First-principles data

According to r2SCAN+rVV10, monoclinic MgSnO4H2 (Pm, No. 6) has a calculated density of 4.40 g/cm^3, an energy relative to competing phases of 78 meV/atom and a cohesive energy per atom of 4.52 eV per atom.
At the a fit to the RPA's screening (on r2SCAN's bands) level, Bi2WO6 (C2/m) shows a screening wave vector of 1.34 Å⁻¹.